When [Zn(CH<sub>2</sub>N<sub>5</sub>)(OH)(H<sub>2</sub>O)<sub>3</sub>](aq) (distorted trigonal bipyramidal, singlet, ligand bound by 1 ring N; ligand, in any protonation state: 5-aminotetrazolate) is calculated with B3LYP-D4/C-PCM with no outer waters, the highest harmonic vibrational frequency is 3830 cm^-1. When aqueous [Rh(C2H3N3)(OH)(H2O)4]²⁺ (octahedral, singlet, ligand bound by 1 ring N, protonated at ring N; ligand, in any protonation state: 1,2,4-triazole) is calculated with B3LYP-D4/C-PCM with no outer waters, the highest harmonic vibrational frequency is 3796 cm^-1. We ran B3LYP-D4/C-PCM with no outer waters on the aqueous [Y(SO<sub>4</sub>)<sub>2</sub>(H<sub>2</sub>O)<sub>7</sub>]⁻ ion (capped square antiprismatic, singlet, ligand bound by 2 sulfuryl O; ligand, in any protonation state: sulfate) and found that its highest harmonic vibrational frequency is 3818 cm^-1. We ran B3LYP-D4/C-PCM with no outer waters on the [Sc(C<sub>2</sub>H<sub>7</sub>O<sub>7</sub>P<sub>2</sub>)(H<sub>2</sub>O)<sub>6</sub>]²⁺ complex in water (square antiprismatic, singlet, ligand bound by 2 phosphoryl O, protonated at alcohol O and phosphoryl O ×3; ligand, in any protonation state: 1-hydroxyethane-1,1-diphosphonate) and found that its highest harmonic vibrational frequency is 3837 cm^-1. When aqueous-phase C<sub>4</sub>H<sub>5</sub>O<sub>5</sub>⁻ (singlet, protonated at alcohol O and carboxyl O; ligand, in any protonation state: L-malate) is calculated with B3LYP-D4/C-PCM with no outer waters, the highest harmonic vibrational frequency is 3693 cm^-1. When aqueous [Ce(C2HO4)(H2O)8]³⁺ (capped square antiprismatic, singlet, ligand bound by 1 carboxyl O, protonated at carboxyl O; ligand, in any protonation state: oxalate) is calculated with B3LYP-D4/C-PCM with no outer waters, the highest harmonic vibrational frequency is 3821 cm^-1. When aqueous [Mo(C2H4NO2)(OH)3(H2O)] (distorted octahedral, triplet, ligand bound by 1 amine N and 1 carboxyl O; ligand, in any protonation state: glycinate) is calculated with B3LYP-D4/C-PCM with no outer waters, the highest harmonic vibrational frequency is 3808 cm^-1. We ran B3LYP-D4/C-PCM with no outer waters on aqueous [Co(C10H12N2O8)]⁻ (octahedral, singlet, ligand bound by 2 amine N and 4 carboxyl O; ligand, in any protonation state: ethylenediaminetetraacetate) and found that its highest harmonic vibrational frequency is 3158 cm^-1.